At the hybrid DFT (HSE06) level, a pair made of a fluorine interstitial and a silicon vacancy defect (F(i)–Vac(Si)) in 4H-SiC (P6_3mc, hexagonal) (4H polytype, charge -1, spin 1, on the hexagonal site of Si, about Cs symmetry, nucleus: Si with 4 C at 1.82 to 1.90 Å, 1.82 Å from the atom with the most spin, mean of 4 alike) (remark: the isotropic part lacks core polarization) shows a smallest-magnitude principal value of the ²⁹Si hyperfine tensor of 12.3 MHz, a median-magnitude eigenvalue of A(²⁹Si) of 12.6 MHz and a largest-magnitude principal component of A(²⁹Si) of 13.2 MHz.
At the r2SCAN ΔSCF on r2SCAN+rVV10 geometries level, a surface Rh atom (bonded to 9 Rh, and to N and Si of the adsorbate; 0.1 Å above the adsorbate-free surface's top heavy atom) beside reacted SiH(NMe2)3 (split into C6H18N3Si (on Rh) and H (on Rh)) on clean Rh(111) (θ = 1.01 nm⁻²) (remark: its lab check passed, but had no case like this; other products may be lower) shows a Rh 3d5/2 binding energy (referenced to the Fermi level, calibrated to one measured line) of 307.22 eV, a Rh 3d5/2 relative binding energy (substrate line set to zero) of 0.00 eV, a Rh 3d5/2 XPS shift due to initial-state effects, measured from the substrate's own peak of -0.20 eV and a Rh 3d5/2 final-state shift vs. the substrate line of 0.20 eV.
At the optB88-vdW//PBE0-D3(BJ) level, the gas-phase reaction Rh(MeCp)(chd) → Rh(cyclo[CH2CHCHCHCHCH]) + cyclo[C(CH3)CHCH2CHCH] (chd: 1,3-cyclohexadiene) (remark: the same calculation in ωB97M-V missed its lab check on main-group barriers; the saddle lies below the separated products) shows an activation enthalpy ΔH‡ at 298 K, one step of 246.4 kJ mol⁻¹.
According to rev-vdW-DF2, atomic F on the Si-terminated tetragonal WSi2(112) surface (1.2 × 10¹⁴ F atoms/cm², lowest-energy position) has a frozen-host frequency of the lowest-lying of the three vibrational modes of the fluorine atom of 36 cm⁻¹, a wavenumber ν̃ of the second highest of three localised fluorine vibrations in a static lattice of 131 cm⁻¹ and a F vibrational frequency (highest of three modes, frozen lattice) of 607 cm⁻¹.
According to B2GP-PLYP-D3(BJ)//ωB97X-D3(BJ), the gas-phase EI fragmentation pathway GeCl2(OH)2 + e⁻ → [GeCl2(OH)]⁺ + OH + 2e⁻ (remark: not checked against measurements) has a thermodynamic threshold energy at 0 K of 12.46 eV.
According to RPBE//r2SCAN+rVV10, the reaction Al* + 3 F* + 2 H2(g) → Al vacancy + AlH2F(g) + 2 HF(g) at a top Al atom (originally bonded to 3 O and 3 F) on fluorinated α-Al2O3(0001) with 15.3 F/nm² (periodic surface cell, 1.37 nm² in area) (remark: r2SCAN+rVV10 missed its lab check on which materials etch) has a net reaction energy per atom removed of 5.54 eV.
At the r2SCAN with half a core hole level, an O atom (of a hydroxyl; neighbours In at 2.13 Å (which has 5 O), In at 2.25 Å (6 O), In at 2.53 Å (6 O); H at 0.978 Å; 0.98 Å from the defect) at interstitial H (charge +1; as a hydroxyl; nearest metals In at 2.4 Å, In at 2.6 Å, In at 2.7 Å, Zn at 2.7 Å and In at 3.1 Å) in amorphous In-Ga-Zn oxide (In:Ga:Zn = 4:1:1) (1 eV broadening, energy scale calibrated to ZnO's measured peak) (remark: not checked against measurements; a learned potential made the glass) shows an O K-edge XAS peak cross-section (1st of 3 peaks) of 0.94 Mb, a σ_peak (O K-edge, 2nd of 3 peaks) of 1.17 Mb and an O K-edge XANES peak cross-section (peak 3 of 3) of 0.51 Mb.
According to rev-vdW-DF2, the band of the Mo-N stretch of N bonded to two C and Mo (mixed with the rock of CH3 bonded to C; skeletal bend at Mo bonded to three N and O; one mode per cell) at the reacting site after the step O-H* + Mo(NtBu)2(NMe2)2 → O-Mo(NtBu)2(NMe2)* + HNMe2 on α-cristobalite SiO2(101) with a single-silanol density of 4.9 nm⁻² (computational cell 1.6 nm² in area) (remark: the product may have lower forms) has an average bond length for the stretching mode of 1.946 Å.
At the r2SCAN+rVV10 level, the reaction Mo(NtBu)2(NMe2)2 → Mo(NtBu)(NMe2)2* + NtBu* (Mo(NtBu)2(NMe2)2 = bis(tert-butylimido)bis(dimethylamido)molybdenum) at a full inhibitor layer of bis(dimethylamino)dimethylsilane (bound by SiMe2(NMe2)2 → SiC6H17N2* + ½ H2; 2.0 per nm²), less one molecule per cell, on clean Mo(110) (1.54 nm² of surface per supercell) (remark: not checked against measurements; the inhibitors move aside, over an unknown barrier) shows a reaction energy with the products still adsorbed, referenced to the separated reactants of -2.16 eV.
According to DFT (r2SCAN), an In atom (with a share of the trapped electrons; neighbours O at 2.09, 2.13 and 2.17 Å; nearest metal Ga at 2.73 Å; 1.41 Å from the defect) at an O vacancy (charge 0; the missing O was bonded to 2 In and 1 Ga; nearest metals In at 1.4 Å, Ga at 1.7 Å, In at 2.2 Å, Ga at 3.7 Å and Ga at 3.7 Å) in InGaZnO4 in the amorphous phase (remark: not checked against measurements; a learned potential made the glass; with the core hole its sign may differ) has an In 1s BE shift (initial state only) vs. mean In BE of the defect-free film of 0.24 eV and a defect-induced initial-state shift in the In 1s binding energy of the same atom of 0.38 eV.
According to hybrid DFT (HSE06), a pair made of a nitrogen vacancy defect and a germanium atom occupying a silicon lattice site (Vac(N)–Ge(Si)) in β-Si3N4 (charge 0, spin 1/2, on the N site with 3 Si at a mean 1.73 Å, about Cs symmetry, nucleus: Ge with 3 N at 1.90 to 1.95 Å, part of the defect, 2.71 Å from the atom with the most spin) has a nuclear quadrupole coupling constant CQ of ⁷³Ge of 31.1 MHz, a η of 0.69, an integrated spin magnetization in the atom's Voronoi volume of 0.090 electrons, a PAW-sphere s spin population of the atom of -0.022 electrons, a p-orbital spin population in the atom's PAW sphere of 0.020 electrons and a d-projected spin magnetization within the atom's PAW sphere of 0.023 electrons.
At the DFT (r2SCAN) level, an In atom (bonded to 5 O and 1 H; to 6 O without the defect; 2.25 Å from the defect) at an O vacancy holding one H (charge -1; as H on metal; the missing O was bonded to 3 In and 1 Ga; nearest metals Ga at 1.6 Å, In at 2.3 Å, In at 2.6 Å, In at 3.0 Å and In at 3.6 Å) in amorphous oxide of In and Ga in the atomic ratio 3:1 (remark: such values missed their lab check, which had only other elements; a learned potential made the glass; it may ionize in a larger cell; metals trap two of the electrons, and in HSE06 such forms are almost never as stable as charge +1) shows a nuclear quadrupole interaction constant C_Q(¹¹⁵In) of -291 MHz and a quadrupole asymmetry parameter η of 0.60.
According to DD-PBE0 on r2SCAN+rVV10 geometries, a perovskite cell of 8 SrZrO3 units with 4 of its strontium atoms replaced by calcium (one quasi-random cell, stress-free, space group Pm) (remark: not checked against measurements) has a computed band gap of 6.0 eV.
According to r2SCAN ΔSCF on r2SCAN+rVV10 geometries, a Cl atom (bonded to Si, and to Ru of the surface) of intact adsorbed Si(nPr)Cl3 on Ru(0001)-(2×2) with 0.25 ML of O in hcp sites (θ = 0.99 nm⁻²) (remark: not checked against measurements; at best metastable, as a reacted form is lower) has a core-level Cl 2p3/2 binding-energy shift (relative to Cl bonded to Si in gaseous Si(nPr)Cl3, after adding the adsorbate-free surface's work function) of -0.93 eV, an initial-state part of the Cl 2p3/2 shift (relative to Cl bonded to Si in gaseous Si(nPr)Cl3, after adding the adsorbate-free surface's work function) of 1.39 eV and a final-state (screening) part of the Cl 2p3/2 shift (relative to Cl bonded to Si in gaseous Si(nPr)Cl3, after adding the adsorbate-free surface's work function) of -2.32 eV.
At the CCSD(T)//ωB97X-D3(BJ) level, gaseous SiH2(C2H4) (name: (ethylene)dihydridosilicon) (remark: not checked against measurements; the ion is at best metastable) shows an adiabatic electron affinity (rearranged anion) of -0.50 eV and a vertical detachment energy of the rearranged anion of 1.21 eV.
According to rev-vdW-DF2, an ordered monolayer of the alkyne C10H18 (Si-H* + R-C≡CH → Si-CH=CHR*, R = octyl) on H–Si(111) (one H on each surface Si) (remark: not checked against measurements; a small difference, which magnifies errors) has a ΔE per added molecule (3.13 → 3.91 molecules/nm², ΔE < 0 favorable) of -3.1 eV and a ΔE per added molecule (3.91 → 5.21 molecules/nm², ΔE < 0 favorable) of -1.1 eV.
According to r2SCAN with HSE06 band edges + a polaron self-interaction correction, a silicon atom occupying a titanium lattice site (Si(Ti)) in rutile TiO2 (remark: may be too deep; a charge may not be stable; the host's gap is unsure; the carriers probably lie mostly on the host's atoms) has an ε(1+/0) − Ev of 0.28 eV and an Ec − ε(1+/0) of 3.09 eV.
At the r2SCAN+rVV10 level, HfO2 with the monoclinic P21/c structure, Ca acceptors on 6.25% of the cation sublattice, O-site vacancies (3.12%) providing charge compensation (+2% biaxial strain relative to the polar phase's (111) plane, lowest-energy orientation for this phase, one Hf30Ca2O62 SQS cell) shows a mean Born dynamical charge of Ca of 2.55 e, a mean Born dynamical charge of Hf of 5.09 e and a mean Born dynamical charge of O of -2.54 e.
According to ωB97M-V//PBE0-D3(BJ), the gas-phase reaction AsEt3 + H2O → AsEt2(OH) + C2H6 (remark: not checked against measurements; the barrier from the reactants' complex may be much higher) has a ΔH^‡ at 298 K for one step, referenced to isolated reactants of 259.7 kJ mol⁻¹, a one-step Gibbs free energy barrier at 298 K and 1 bar relative to the separated reactants of 303 kJ mol⁻¹, a one-step Gibbs free energy barrier at 500 K and 1 bar relative to the separated reactants of 332 kJ mol⁻¹ and a one-step Gibbs free energy barrier at 700 K and 1 bar relative to the separated reactants of 360 kJ mol⁻¹.
At the PBEsol (partly with r2SCAN force constants) + T-matrix and Boltzmann transport level, a beryllium atom occupying an aluminum lattice site (Be(Al)) in zincblende AlP (BTE-RTA, T = 300 K, q = -1, n_def = 1e20 cm⁻³, carrier-phonon scattering not included) (remark: the same calculation in r2SCAN missed its lab check on dopants that give free carriers; the defect's scattering is probably a little low) shows a phonon frequency at 50% cumulative lattice thermal conductivity of 2.3 THz and a phonon MFP Λ at κ_cum/κL = 50% of 380 nm.
According to DFT (LDA), KNbO3 crystallized in a perovskite lattice (fully optimized at 0 GPa, space group R3m, pseudocubic axes chosen so that a ≤ b ≤ c) (remark: not checked against measurements; the cell is polar, so this may be a frozen ferroelectric's response; one mode may be slightly unstable) has a formal-charge ionic polarization of 19.8 μC/cm2.
According to scalar-relativistic r2SCAN, an isolated neutral H–Nb atom pair (lowest state identified, spin-unrestricted SCF) has a number of unpaired electrons (nα − nβ) at r = 1.2 Å of 4, a number of unpaired electrons (nα − nβ) at r = 1.3 Å of 4 and a number of unpaired electrons (nα − nβ) at r = 1.4 Å of 4.
According to HSE06 on r2SCAN+rVV10 geometries, polar orthorhombic (Pca21) Hf0.5Zr0.5O2 with Ti on 6.25% of the cation sites ((111) film at -3% biaxial strain, one quasi-random Hf15Zr15Ti2O64 cell, uniform polarization reversal with oxygen crossing the cation planes, through Pbcm) has a computed band gap (at the transition state) of 4.8 eV.
At the LAK on r2SCAN geometries level, germanium (space group Fd-3m) substitutionally doped with carbon to 2.0×10²⁰ atoms/cm³ (0.463 atomic percent) (periodic neutral impurities, r2SCAN lattice of the undoped host, spin-orbit coupling neglected, conduction band minimum taken at the L point) (remark: not checked against measurements) shows a height of the zone-center valley above the bottom of the conduction band in the pure host of 0.032 eV, a doping-induced change in the conduction valley offset EΓ − Ec of -0.176 eV, an undoped-host conduction valley offset from the CBM at 0.81 along Γ→X of 0.301 eV and a shift in CB valley position relative to EC after doping, at 0.81 of the distance from the zone center to X of 0.025 eV.